Calculated properties

Crystal  Case  Functional  Remark  Total oxygen spin population [electrons]  Total strontium spin population [electrons]  Total zirconium spin population [electrons]
monoclinic ZrO₂  substitutional Sr on the Zr site (Sr_Zr), defect charge -1, electron spin 1/2, point symmetry ~C1  PBEsol on HSE06 geometries  this charge is never the stable one  1.00  0.02  -0.02